r2SCAN+rVV10 shifted to the HSE06 gap predicts that LaPuCl<sub>6</sub> (space group P-6, hexagonal) has a threshold energy for direct absorption of 1 per micrometer of 3.43 eV, a calculated onset–gap separation (E<sub>onset</sub> − E<sub>gap</sub>) of 0.14 eV, a threshold energy for direct absorption of 10 per micrometer of 6.96 eV, a direct-transition absorption coefficient α(589 nm) of 0.00 per μm and a η<sub>max</sub> of an ideal 0.5 μm thick solar cell (direct transitions only) of 1.0 %.
r²SCAN predicts that Ti<sub>5</sub>TaC<sub>4</sub> (space group C2/m, monoclinic) has a Ti 3d partial density of states at the Fermi level per eV per Ti atom of 0.66, a Ta 5d partial density of states at the Fermi level per eV per Ta atom of 0.21 and a C 2p partial density of states at the Fermi level per eV per C atom of 0.073.
r2SCAN+rVV10 gives TiVBi (space group I4/mmm, tetragonal) an abs(C<sub>Q</sub>) for V of 2.50 MHz, a maximum vanadium nuclear quadrupole resonance (NQR) frequency of 0.536 MHz, an electric field gradient V<sub>zz</sub> at Bi of -29.2 ×10²¹ V/m², a η<sub>Q</sub>(Bi) of 0.00, an abs(C<sub>Q</sub>) for Bi of 298 MHz and a maximum bismuth nuclear quadrupole resonance (NQR) frequency of 49.7 MHz.
r²SCAN predicts that ordered MgSiAs<sub>0.5</sub>P<sub>1.5</sub> (space group C2, monoclinic) has a stiffness matrix element C<sub>44</sub> of 44.5 GPa, a stiffness matrix element C<sub>55</sub> of 30.3 GPa, a stiffness matrix element C<sub>66</sub> of 51.2 GPa, a stiffness matrix element C<sub>15</sub> of -23.4 GPa, a stiffness matrix element C<sub>25</sub> of 5.1 GPa and a stiffness matrix element C<sub>35</sub> of 6.4 GPa.